{"formula": "one cesium atom on an unsupported, defect-free monolayer of GaS", "case": "at the highest point of the minimum-energy path through the sheet", "xc": "r2SCAN+rVV10", "sheet deformation energy [eV]": 7.27}
{"formula": "isolated Cu atom on defective free-standing ML 1H-MoS2 (one V_S, upper S sublayer)", "case": "at the highest point of the minimum-energy path through the sheet", "xc": "r2SCAN+rVV10", "sheet deformation energy [eV]": 3.45}
{"formula": "one V atom on free-standing monolayer 1H-MoS2 with a 21.8° tilt boundary of pentagons and heptagons, with S-S bonds", "case": "at the transition state for passing through", "xc": "r2SCAN+rVV10", "sheet deformation energy [eV]": 1.50}
{"formula": "one Zr atom on free-standing monolayer h-BN with an isolated B vacancy, rim-substituted by 3 O atoms", "case": "at the highest point of the minimum-energy path through the sheet", "xc": "r2SCAN+rVV10", "remark": "the highest hop lies on one face, not in the crossing", "sheet deformation energy [eV]": 4.82}
{"formula": "isolated Ag atom on suspended defect-free single-layer h-BN, strained 4% biaxially in tension", "case": "at the highest point of the minimum-energy path through the sheet", "xc": "r2SCAN+rVV10", "sheet deformation energy [eV]": 10.11}
{"formula": "isolated Pt atom on defective free-standing ML 1H-WSe2 (one V_Se, upper Se sublayer)", "case": "at the highest point of the minimum-energy path through the sheet", "xc": "r2SCAN+rVV10", "sheet deformation energy [eV]": 5.35}
{"formula": "single Au atom on freestanding monolayer 1H-MoS2 with one Mo and three adjacent S atoms removed from the upper face", "case": "at the highest point of the minimum-energy path through the sheet", "xc": "r2SCAN+rVV10", "sheet deformation energy [eV]": 0.97}
{"formula": "one Al atom on suspended single-layer 1H-MoS2 with a pair of neighbouring V_S in the upper face", "case": "at the highest point of the minimum-energy path through the sheet", "xc": "r2SCAN+rVV10", "sheet deformation energy [eV]": 4.86}
{"formula": "C/1H-WS2 (one C atom, free-standing monolayer, one top-side V_S)", "case": "TS geometry for crossing the membrane", "xc": "r2SCAN+rVV10", "remark": "bonds of the sheet break open", "deformation energy E_def of the sheet [eV]": 3.93, "total spin magnetic moment [μ_B]": 0.00}
{"formula": "single Ta atom on suspended single-layer GaSe with one V_Se in the top face", "case": "at the highest point of the minimum-energy path through the sheet", "xc": "r2SCAN+rVV10", "sheet deformation energy [eV]": 4.51}
{"formula": "one Au atom on free-standing pristine monolayer 1T-PtS2", "case": "at the transition state for passing through", "xc": "r2SCAN+rVV10", "sheet deformation energy [eV]": 5.46}
{"formula": "single Na atom on suspended single-layer GaS with one V_S in the top face", "case": "at the highest point of the minimum-energy path through the sheet", "xc": "r2SCAN+rVV10", "sheet deformation energy [eV]": 3.57}
{"formula": "Fe adatom on a free-standing 1H-WSe2 monolayer with two neighbouring V_Se2 column vacancies, top and bottom Se missing in each", "case": "at the highest point of the minimum-energy path through the sheet", "xc": "r2SCAN+rVV10", "sheet deformation energy [eV]": 2.11}
{"formula": "single Pt atom on freestanding monolayer 1H-MoS2 with one Mo and three adjacent S atoms removed from the upper face", "case": "at the highest point of the minimum-energy path through the sheet", "xc": "r2SCAN+rVV10", "sheet deformation energy [eV]": 0.43}
{"formula": "one Zn atom on a free-standing pristine NbS2 monolayer with the trigonal prismatic 1H structure", "case": "at the highest point of the minimum-energy path through the sheet", "xc": "rev-vdW-DF2", "sheet deformation energy [eV]": 4.25}
{"formula": "isolated Y atom on defective free-standing ML 1H-MoSe2 (one V_Se, upper Se sublayer)", "case": "at the highest point of the minimum-energy path through the sheet", "xc": "r2SCAN+rVV10", "sheet deformation energy [eV]": 6.48}